When hexagonal BiCuPtBa2Sb in P-6m2 (superlattice period 1 + 1) is calculated with BLYP, the computed electronic band gap is 0.00 eV.

We ran TASK on tetragonal Sc2AgCuS4 in I-4 (superlattice period 1 + 1) (remark: doubtful) and found that its hole effective mass m_h* harmonically averaged over directions is 1.933 mₑ.

We ran DFT-LDA on monoclinic Ti2ZrHfSe2Te6 in Pm (superlattice period 1 + 1) and found that its near-Fermi-level density of states (DOS, window half-width ≈ 0.4 eV) is 0.444 states/eV per atom.

Measurements on HfSe2 (P-3m1) find a = 3.748, c = 6.159 Å (octahedral coordination) and a density of 7.46 g/cm³. When 1T-HfSe2 in P-3m1 is calculated with rev-vdW-DF2, the lattice parameter a is 3.734 Å, the c is 6.171 Å, the density ρ is 7.497 g/cc, the avg. NN distance r_NN is 2.674 Å and the mean interatomic distance between hafnium and its 6 nearest neighbouring atoms is 2.674 Å.

We ran r²SCAN on tetragonal SnMg2SrGe in I4mm (superlattice period 3 + 3) and found that its mean atomic volume is 25.6 Å3/atom.

When orthorhombic TiBrClI2 in Cmmm (superlattice period 1 + 1) is calculated with rev-vdW-DF2, the computed electronic band gap is 0.31 eV.

We ran r²SCAN on monoclinic CoSi (cobalt monosilicide) in C2/m and found that its mean atomic volume is 11.5 Å3/atom.

When rhombohedral Mo3Cr3Si2 in R32 (superlattice period 1 + 1) is calculated with mBEEF, the mean atomic volume is 12.7 Å3/atom.

When hexagonal RuTaSi in P-6m2 is calculated with HSE, the near-Fermi-level density of states (DOS, window half-width ≈ 0.4 eV) is 0.384 states/eV per atom.

We ran r²SCAN on hexagonal MgPbSeTe in P6_3mc (remark: doubtful) and found that its conduction-band effective mass is 0.36 mₑ.

When tetragonal PtNiFeV in P4/mmm (superlattice period 1 + 1) is calculated with GGA-PBEsol (remark: doubtful), the near-Fermi-level density of states (DOS, window half-width ≈ 0.4 eV) is 0.860 states/eV per atom, the spin polarisation in the vicinity of the Fermi level is -64.34 %, the max. atomic spin moment m_s is 2.115 μB, the spin-orbit-induced magnetic anisotropy energy (positive for an easy axis) is -0.055 meV/atom, the K_MCA (> 0 for an easy axis) is -0.720 MJ/m³ and the M_orb for the most magnetic atomic species is 0.059 μB.

We ran GGA-PBEsol on orthorhombic Al2PtCuCo in Pmn2_1 (superlattice period 2 + 2) and found that its formation energy per atom is -0.34 eV/atom.

We ran SG4 on orthorhombic WTaHf2Si2 in Pmn2_1 (superlattice period 2 + 2) and found that its near-Fermi-level density of states (DOS, window half-width ≈ 0.4 eV) is 0.266 states/eV per atom.

We ran rev-vdW-DF2 on hexagonal CuBaAs in P6_3/mmc and found that its near-Fermi-level density of states (DOS, window half-width ≈ 0.4 eV) is 0.181 states/eV per atom.

When W2Rh4CuNi in P4/mmm (1 + 1 superlattice) is calculated with LDA (VWN), the near-Fermi-level density of states (DOS, window half-width ≈ 0.4 eV) is 0.721 states/eV per atom.

We ran GGA-PBEsol on orthorhombic ZrGeO4 (zirconium orthogermanate) in Cmmm and found that its conduction-band effective mass is 0.37 mₑ.